Simulation summary

When magnesium carbonate in Pnma, No. 62 is calculated with HSE06, the computed band gap is 6.6 eV. When a (110)-oriented film of gallium antimonide (around 9 Å in thickness) is calculated with PBE, the computed band gap is 0.5 eV.